rev-vdW-DF2 gives the band of the antisymmetric C-H stretch of CH3 bonded to two Al (the higher in wavenumber of 2 such; one mode per cell) at the reacting site after the step O-SiMe3* + Al2Me6 → O-Al2Me5* + SiMe4 (earlier: SiMe3(NMe2) binds at O-H and loses NMe2 as HNMe2) on hydroxylated α-cristobalite SiO₂(101) (single silanols, 4.9 OH/nm²) (cell covering 1.6 square nanometres) (remark: the product may have lower forms) a mean length of the stretching bonds of 1.102 Å.